Q: What does r2SCAN give for Ca₆In₂NF (Fm3̄m, no. 225) (remark: the magnetic order is undecided)?
A: The magnetic moment is 0.06 Bohr magnetons per atom.

Task: estimate the r2SCAN result for Nd6Mg20In3 (R-3m) (remark: 4f moments left out).
Answer: magnetic moment 0.00 Bohr magnetons per atom

Task: estimate the r2SCAN result for Sr2BiAlO6 (P21/c).
Answer: magnetic moment 0.00 Bohr magnetons per atom

Q: What does r2SCAN give for Li₂SrBr₄ (Imma, no. 74)?
A: The magnetic moment is 0.00 Bohr magnetons per atom.

Task: estimate the r2SCAN result for MgGaIO₆ (P321, no. 150).
Answer: magnetic moment 0.00 Bohr magnetons per atom

Task: estimate the r2SCAN+rVV10 result for GdVAs₃₀Te₁₆Se₃₂ (Cm, no. 8) (remark: the magnetic order is undecided).
Answer: magnetic moment 0.06 Bohr magnetons per atom

Q: What does r2SCAN+rVV10 give for SrGeOSe₂ (P2₁2₁2₁, no. 19)?
A: The magnetic moment is 0.00 Bohr magnetons per atom.

Task: estimate the r2SCAN result for beta-B2O3 (Cmc21).
Answer: magnetic moment 0.00 Bohr magnetons per atom

Q: What does r2SCAN give for rock-salt LaS (Fm-3m)?
A: The magnetic moment is 0.00 Bohr magnetons per atom.

Q: What does r2SCAN give for Mg5Zr2Rh3 (P4/mmm)?
A: The magnetic moment is 0.00 Bohr magnetons per atom.

Q: What does r2SCAN give for NiPd2Si6 (P-3m1)?
A: The magnetic moment is 0.00 Bohr magnetons per atom.

Task: estimate the r2SCAN result for Rb₃ThSbO₆ (R3̄c, no. 167).
Answer: magnetic moment 0.00 Bohr magnetons per atom

Q: What does r2SCAN give for Li₄Sr₃Ge₂N₆ (Cm, no. 8)?
A: The magnetic moment is 0.00 Bohr magnetons per atom.

Q: What does r2SCAN give for Tl₂SiF₆ (Fm3̄m, no. 225)?
A: The magnetic moment is 0.00 Bohr magnetons per atom.

Task: estimate the PBEsol result for RhBi₂ (P31m, no. 157).
Answer: magnetic moment 0.00 Bohr magnetons per atom

Task: estimate the r2SCAN result for V₅O₆ (P3₁12, no. 151).
Answer: magnetic moment 0.00 Bohr magnetons per atom

Q: What does r2SCAN give for LaCrTeO₆ (P3̄1c, no. 163)?
A: The magnetic moment is 0.00 Bohr magnetons per atom.

Task: estimate the r2SCAN result for Ca₄Sb₃ (I4̄3d, no. 220).
Answer: magnetic moment 0.00 Bohr magnetons per atom

Task: estimate the r2SCAN+U result for monoclinic Mo₉O₂₆ (P2/c, no. 13) (remark: the magnetic order is undecided).
Answer: magnetic moment 0.00 Bohr magnetons per atom

Task: estimate the r2SCAN+rVV10 result for BiSiTe₃ (R3̄, no. 148).
Answer: magnetic moment 0.00 Bohr magnetons per atom

Q: What does r2SCAN give for SrCaScTaO₆ (Pc, no. 7)?
A: The magnetic moment is 0.00 Bohr magnetons per atom.

Q: What does r2SCAN+rVV10 give for Cs₂GeCl₄ (Pnma, no. 62)?
A: The magnetic moment is 0.00 Bohr magnetons per atom.

Task: estimate the r2SCAN result for MgBe3Te4 (Pmn21).
Answer: magnetic moment 0.00 Bohr magnetons per atom

Q: What does HSE06+D3 give for In₂(NH₂)S₂Cl (Pmmn, no. 59)?
A: The magnetic moment is 0.00 Bohr magnetons per atom.

Q: What does r2SCAN give for Mg₂Ni₃P (R3̄m, no. 166)?
A: The magnetic moment is 0.00 Bohr magnetons per atom.

Q: What does r2SCAN give for NdNiAl (P-62m) (remark: 4f moments left out)?
A: The magnetic moment is 0.00 Bohr magnetons per atom.
Experiment gives NdNiAl (P-62m) a saturation moment per atom of 0.533 μB (Fe2P type, printed per rare-earth atom).

Task: estimate the r2SCAN result for MgHf₄N₅ (I4/m, no. 87).
Answer: magnetic moment 0.00 Bohr magnetons per atom

Q: What does r2SCAN+rVV10 give for La₄Si₂PO₈Cl (P2₁, no. 4)?
A: The magnetic moment is 0.00 Bohr magnetons per atom.

Task: estimate the r2SCAN+rVV10 result for TlBO₂ (R3̄c, no. 167).
Answer: magnetic moment 0.00 Bohr magnetons per atom

Task: estimate the r2SCAN+rVV10 result for CsLi₂TlTiO₄ (Ima2, no. 46).
Answer: magnetic moment 0.00 Bohr magnetons per atom

Q: What does HSE06+D3 give for GaClF2 (P-1)?
A: The magnetic moment is 0.00 Bohr magnetons per atom.

Q: What does r2SCAN+U give for Mg5Co2O8 (Immm) (remark: the magnetic order is undecided)?
A: The magnetic moment is 0.00 Bohr magnetons per atom.